With LDA, we obtain for a free-standing 2D crystal of rhombohedral ZrSeHI [R3m] (1-layer-thick film) a computed band gap of 1.66 eV. Calculations on the (001) surface plane of tetragonal La2IrRhB2N2 [P-4m2] (film thickness 22.5 Å) with optB88-vdW yield a work function of 2.36 eV. With MACE-MPA-0 (machine-learned potential), we obtain for the (11-20) surface plane of trigonal Ba5Sr2Au2 [P-3m1] (film thickness 6.7 Å) a surface energy of 0.29 J/m². With PBEsol, we obtain for ScNaNb2O7 [C2] a volume of 14.5 Å³ per atom. With optB88-vdW, we obtain for Cd substituting for Ga (site 1 of 3) in InGa6Sb7 [P1] (1 in 12) (remark: doubtful: it includes the strain energy of another functional's geometry) a substitution energy of 0.56 eV. With optB88-vdW, we obtain for cadmium on the gallium site (Cd_Ga) in rhombohedral Ba2Au6ZnGa [R-3m] (on 1 of 4 sublattice sites) (remark: doubtful: it includes the strain energy of another functional's geometry) a substitution energy of 1.10 eV. Calculations on orthorhombic InGaAl2N4 [Amm2] with DD-r2SCANH+SOC yield a computed widest gap near the Fermi level of 3.522 eV and a computed gap between filled and empty levels of 3.522 eV. Calculations on rhenium on the zirconium site (Re_Zr) (4-fold site) in tetragonal Zr3GeO8 [I-42m] (Re doping level: 16.7%) with optB86b-vdW yield a net spin moment of the cell of 3 μB. With r2SCAN+SOC, we obtain for tin on the indium site (Sn_In) (site 1 of 3) in hexagonal Ag2In [P-6m2] (on 1 of 16 sublattice sites) (remark: doubtful) a density of states within about 0.4 eV of the Fermi level of 0.252 states/eV per atom. With PBEsol, we obtain for the neutral cadmium vacancy (V_Cd) (site 1 of 2) in orthorhombic CdZnS2 [Pmm2] (cell size N_atoms = 24) (remark: doubtful) a net spin moment of the cell of 0.301 μB and a largest spin moment on one atom of 0.037 μB. With HSE06, we obtain for antimony on the vanadium site (Sb_V) in L12 VRh3 (on 1 of 8 sublattice sites) a density of states within about 0.4 eV of the Fermi level of 0.413 states/eV per atom. Calculations on the (001) surface plane of tetragonal YFe4Sn6 [I-42m] (film thickness 14.1 Å) with BEEF-vdW yield a net moment of 0.76 μB per atom.